Simulation summary

ωB97M-V/SMD//B3LYP-D4 predicts that the combined attack of HF and H$_3$O⁺ on a Zr(OH)$_2$F-OZr(OH)$_3$ cluster representing ZrO$_2$ with Zr–O bond rupture in aqueous medium (route starting with metal binding of the new group, in 1 M pre-associated etchant with 3 extra explicit solvent waters) (remark: this method missed its lab check; the metal has fewer neighbors than in many solids, so may react far more easily than its film; the metal may hold too few waters; ωB97M-V's barriers on metals are below measured ones; forms with a further bridge, which can be much lower, were left out) has a Gibbs energy of activation at 25 °C taken as the largest increase from the reactants or any preceding minimum of 58.5 kJ/mol and a lg(k/s⁻¹) per bond from Eyring theory at 25 °C and c(preassociated etchant) = 1 mol/L of 2.6.
ωB97M-V/SMD//B3LYP-D4 predicts that the borosilicate glass (BSG) wet-etch step in which aqueous HF$_2$⁻ cleaves the B–O bond of the model cluster [B(OH)$_3$-OSiH$_3$]⁻ (extra explicit H2O: 3, etchant: 1 mol/L, mechanism: dissociative) (remark: this method missed its lab check; continuum solvation is poor at so high a charge) has a Gibbs energy of activation at 25 °C taken as the largest increase from the reactants or any preceding minimum of 41.9 kJ/mol, a log10 of the Eyring rate constant per bond (s⁻¹) at 25 °C and 1 M etchant of 5.5 and a log k$_2$ (Eyring, per bond, k$_2$ in M⁻¹ s⁻¹, 25 °C, infinite dilution) of 5.5.